crystal & symmetry & system & theory & result \\
\hline
N1 Sc1 Ti1 & P3m1, no. 156 & at the lattice parameters of ScZrN & DFT (PBEsol) & density of states within about 0.2 eV of the Fermi level 0.837 states/eV per atom; mean Fermi velocity 2.280 10⁵ m/s; Drude plasma energy (mean over directions) 2.910 eV; Drude plasma energy (in the basal plane) 3.057 eV; Drude plasma energy (along c) 2.592 eV; resistivity times mean free path, ρλ (mean over directions) 16.61 10⁻¹⁶ Ω m² \\
Hf2 W3 & R$\bar{3}$m, no. 166 & at the lattice parameters of Ti$_{2}$W$_{3}$ & DFT-LDA & density of states within about 0.2 eV of the Fermi level 0.763 states/eV per atom \\
Al1 Mg1 Ni2 & P4/mmm, no. 123 & uniaxially strained by +2.25% along [110] & DFT-LDA & density of states within about 0.2 eV of the Fermi level 0.522 states/eV per atom; mean Fermi velocity 5.097 10⁵ m/s; energy relative to the unstrained cell 1.973 meV/atom; uniaxial stress, positive in tension 2.902 GPa \\
Ag1 Au1 La1 Li1 & R3m, no. 160 & - & r2SCAN meta-GGA & density of states within about 0.2 eV of the Fermi level 0.790 states/eV per atom; mean Fermi velocity 2.929 10⁵ m/s; Drude plasma energy (mean over directions) 3.142 eV; Drude plasma energy (in the basal plane) 3.320 eV; Drude plasma energy (along c) 2.751 eV; resistivity times mean free path, ρλ (mean over directions) 17.33 10⁻¹⁶ Ω m² \\
Cu1 Ga2 Pd1 & P4/mmm, no. 123 & - & r2SCAN meta-GGA & density of states within about 0.2 eV of the Fermi level 0.210 states/eV per atom; mean Fermi velocity 11.33 10⁵ m/s; Drude plasma energy (mean over directions) 7.600 eV; Drude plasma energy (in the basal plane) 7.505 eV; Drude plasma energy (along c) 7.785 eV; resistivity times mean free path, ρλ (mean over directions) 10.56 10⁻¹⁶ Ω m² \\
C1 Ge1 Si2 & P$\bar{4}$m2, no. 115 & at a pressure of 5 GPa & HSE06 hybrid DFT & density of states within about 0.2 eV of the Fermi level 0.099 states/eV per atom \\
Ga2TeS & R3m & - & DFT (PBEsol) & density of states within about 0.2 eV of the Fermi level 0.261 states/eV per atom; mean Fermi velocity 7.076 10⁵ m/s \\
ZrCo2As2 & I4/mmm & on the lattice of ZrCo2P2 & DFT-LDA & density of states within about 0.2 eV of the Fermi level 0.501 states/eV per atom; spin polarisation near the Fermi level -17.14 %; largest spin moment on one atom 0.494 μB \\
Hf2SSe2Te & P3m1 & -0.75% uniaxial strain along [11-20] & rev-vdW-DF2 & density of states within about 0.2 eV of the Fermi level 0.215 states/eV per atom \\
W3MoC4 & Cmm2 & - & r2SCAN meta-GGA & density of states within about 0.2 eV of the Fermi level 0.158 states/eV per atom \\
Ge1 Li1 Rh2 & Fm$\bar{3}$m, no. 225 & - & AM05 & density of states within about 0.2 eV of the Fermi level 0.253 states/eV per atom; mean Fermi velocity 8.486 10⁵ m/s \\
MgTiGa2 & P4/mmm & - & HSE06 hybrid DFT & density of states within about 0.2 eV of the Fermi level 0.277 states/eV per atom; mean Fermi velocity 6.930 10⁵ m/s \\